AgMnO2 (Cmcm); r2SCAN+U; bulk modulus K: 123 GPa
Zn6Ag5 (Immm); DFT-r2SCAN; bulk modulus K: 95 GPa